First-principles data

compound  system  functional  remark  change in adsorption energy from the clean surface (positive if weaker) [eV]
adsorbed H2 on Ru(0001) with preadsorbed C2H5 at 5.9 per nm²  slab cell with a surface area of 1.02 nm²  optB88-vdW//rev-vdW-DF2  the same calculation in rev-vdW-DF2 missed its lab check on clean surfaces; a stray imaginary mode, so a lower structure may lie near; an adsorbed state may be short-lived; it may split as it lands; it binds differently on the clean surface  0.34
adsorbed MoCl5 on Mo(110) with preadsorbed C2H5 at 3.6 per nm²  slab cell with a surface area of 1.12 nm²  RPBE//rev-vdW-DF2  the same calculation in rev-vdW-DF2 missed its lab check on clean surfaces; the layer rearranges into a higher form than its reference, and a lower one may exist; it may split as it lands; an adsorbed state may be short-lived  1.03
HCl adsorbed on Si-terminated CoSi2(111) precovered with 2.0 Co(Cp) per nm²  1.49 nm² cell  rev-vdW-DF2  this method missed its lab check on clean surfaces; the clean surface's cell may differ in width  -0.38
Ir(EtCp)(chd) adsorbed on Ir(111) precovered with 5.6 NH per nm²  1.61 nm² cell, chd: 1,3-cyclohexadiene  rev-vdW-DF2  this method missed its lab check on clean surfaces; the layer has a lower arrangement that the search missed; the search may have missed a lower arrangement of the layer; it binds differently on the clean surface  0.24
NH2 adsorbed on Rh(111) precovered with 1.9 (Cp) per nm²  1.57 nm² cell  RPBE//rev-vdW-DF2  the same calculation in rev-vdW-DF2 missed its lab check on clean surfaces; the clean surface's cell may differ in width  0.19
Al(C2H5)3 adsorbed on Al-terminated θ-CuAl2(001) precovered with 2.2 dmap per nm²  1.83 nm² cell, dmap: 1-dimethylamino-2-propoxide  rev-vdW-DF2  this method missed its lab check on clean surfaces; the surface itself rearranges; it may split as it lands; the clean surface's cell may differ in width; it binds differently on the clean surface  0.17
Pt(MeCp)(CH3)3 adsorbed on Si-terminated PtSi(011) (axes b < a < c) precovered with 3.8 N(CH3)2 per nm²  1.58 nm² cell  optB88-vdW//rev-vdW-DF2  the same calculation in rev-vdW-DF2 missed its lab check on clean surfaces; it binds differently on the clean surface  0.40
PF3 on Al-precovered (7.4 nm⁻²), Al-terminated RuAl(100)  slab cell with a surface area of 1.07 nm²  optB88-vdW//rev-vdW-DF2  the same calculation in rev-vdW-DF2 missed its lab check on clean surfaces; an adsorbate has partly split; an adsorbed state may be short-lived  1.25
Ta((CH3)3CN)(N(CH3)2)3 adsorbed on Al-terminated Al3Ta(110) precovered with 15.1 H per nm²  slab cell with a surface area of 1.86 nm²  rev-vdW-DF2  this method missed its lab check on clean surfaces; it binds differently on the clean surface  1.49
Ti(cyclo[CCHCHCHCHCH])(C6H6) adsorbed on Si-terminated C54-TiSi2(111) precovered with 15.4 Si per nm²  slab cell with a surface area of 1.82 nm²  rev-vdW-DF2  this method missed its lab check on clean surfaces; the surface itself rearranges; the layer rearranges into a lower form than its reference; the layer is metastable; it binds differently on the clean surface  -0.95
C2H4_ad on the NiAl(110) facet terminated by both Al and Ni and already bearing Al(CH3) at a surface density of 6.4 nm⁻²  slab cell with a surface area of 0.94 nm²  optB88-vdW//rev-vdW-DF2  the same calculation in rev-vdW-DF2 missed its lab check on clean surfaces; it binds differently on the clean surface  0.23
atomic H adsorbed on Ni/Si-terminated NiSi(111) precovered with 2.6 H per nm²  1.54 nm² cell  RPBE//rev-vdW-DF2  the same calculation in rev-vdW-DF2 missed its lab check on clean surfaces; the layer rearranges into a higher form than its reference, and a lower one may exist; the clean surface's cell may differ in width  0.44
Mo(CO)6 adsorbed on Si-terminated tetragonal MoSi2(112) precovered with 2.4 Cl per nm²  1.65 nm² cell  r2SCAN+rVV10//rev-vdW-DF2  the same calculation in rev-vdW-DF2 missed its lab check on clean surfaces; an adsorbed state may be short-lived; it binds differently on the clean surface  0.02
HCl on Co/Si-terminated CoSi(100) with 8.5 preadsorbed Cl atoms/nm²  slab cell with a surface area of 1.17 nm²  r2SCAN+rVV10//rev-vdW-DF2  the same calculation in rev-vdW-DF2 missed its lab check on clean surfaces; the surface itself rearranges; the slab's lower magnetic state isn't used; it binds differently on the clean surface  0.34